DFT results

We ran DFT-r2SCAN on Hf4VC5 [R-3m, No. 166] and found that its lattice constant a is 3.223 Å and its lattice constant c is 39.20 Å. When a neutral vacant In site (site 2 of 2) in YSc4In3N8 [P2/m, No. 10] (32-atom host supercell) is calculated with DFT-r2SCAN, the mean outward shift of the defect site's first shell of neighbours is 0.111 Å and the largest shift of a host atom is 0.122 Å.